Computed values

crystal & space group & functional & result \\
\hline
Mn5P2Se2 & P-3m1, No. 164 & r²SCAN+rVV10 & max. atomic moment 4.33 μ_B; volume magnetization μ0M 0.00 T; energy advantage of parallel spin alignment over the best alternative arrangement -259 meV per magnetic atom \\
Mn5Rh7Te2 & R-3m, No. 166 & DFT (r2SCAN) & max. atomic moment 4.09 μ_B; volume magnetization μ0M 1.43 T; modulus of the electron spin polarization P(EF) 90 %; energy advantage of parallel spin alignment over the best alternative arrangement 13 meV per magnetic atom \\
EuSiO3 & P212121, No. 19 & DFT (PBE) & max. atomic moment 6.69 μ_B; volume magnetization μ0M 1.11 T; energy advantage of parallel spin alignment over the best alternative arrangement 2 meV per magnetic atom \\
Co2F3 & R-3c, No. 167 & r²SCAN+U & max. atomic moment 2.29 μ_B; volume magnetization μ0M 0.00 T; energy advantage of parallel spin alignment over the best alternative arrangement -6 meV per magnetic atom \\